Computed values

| Compound | Case | Functional | Remark | Segregation energy from the sixth atomic layer to the top atomic layer, with that site's Cl gone to the gas as ½ Cl2 (negative if favourable) [eV] |
|---|---|---|---|---|
| Cl/Si(110) | neutral Al atom on Si's site, 1.25 nm² slab cell | HSE06-D3(BJ)//r2SCAN+rVV10 | r2SCAN+rVV10 missed its lab check; includes the strain of a crowded layer | 0.97 |